According to Stillinger-Weber (force field), a sheet of MoWSe3Te has an E_mix (reference: W2Se3Te and Mo2Se3Te sheets of the same type) of 25.01 meV/atom.